Compound  Space group  Theory  Mean atomic volume [Å^3/atom]
Ge3Sb4  P-43m  r²SCAN+rVV10  29